Task: estimate the HSE06 result for Se substituting for Te in Sc2SbTe (space group P4/mmm) (1 in 8) (remark: doubtful: it includes the strain energy of another functional's geometry).
Answer: substitution energy -0.92 eV

Task: estimate the PBEsol result for a carbon-on-sulfur substitution (site 2 of 2) in triclinic Y6As2PS3 (space group P-1, No. 2) (1/9 substitution).
Answer: substitution energy 3.55 eV

Task: estimate the rev-vdW-DF2 result for Br substituting for S (site 6 of 7) in W3MoS7Se (space group Pm) (1 in 28) (remark: doubtful: it includes the strain energy of another functional's geometry).
Answer: substitution energy 2.06 eV

Task: estimate the PBEsol result for an aluminum-on-zinc substitution in monoclinic Sn2Zn2Ba3 (space group C2/m, No. 12) (1/8 substitution).
Answer: substitution energy 0.06 eV